Simulation summary

1. a-InGaZnO₄ model prepared by cooling at 270 K/ps, O atom (bonded to 1 In, 1 Ga and 2 Zn; 4.00 Å from the defect) at interstitial H (charge -1; as a hydroxyl; nearest metals Zn at 2.5 Å, Ga at 2.6 Å, Zn at 2.6 Å, Ga at 2.8 Å and In at 2.8 Å): LAK on r2SCAN geometries (remark: such values missed their lab check; a learned potential made the glass; it may ionize in a larger cell; metals trap two of the electrons, and in HSE06 such forms are almost never as stable as charge +1) ¹⁷O C_Q 2.36 MHz